Computed values

Crystal & Space group & System & Theory & Remark & Result \\
\hline
CoIr$_2$Sc$_3$ (10-10) & P-3m1 & film thickness 11.6 Å & DFT (PBEsol) & - & DOS near E$_F$ (about ±0.2 eV) 0.591 states/eV per atom; spin polarization around the Fermi energy -1.57 %; largest single-site spin moment (m$_{max}$) 0.721 Bohr magnetons \\
CHf$_2$N (110) & P4/nmm & film thickness 4.6 Å & hybrid DFT (HSE06) & doubtful & DOS near E$_F$ (about ±0.2 eV) 0.282 states/eV per atom \\